{"compound": "monoclinic Li₂ScYS₄", "space_group": "C2/m", "method": "hybrid DFT (HSE06)", "calculated smallest direct gap [eV]": 2.925}
{"compound": "trigonal MgZn₂SSe₂", "space_group": "P3m1", "method": "DFT (r2SCAN)", "calculated smallest direct gap [eV]": 2.275}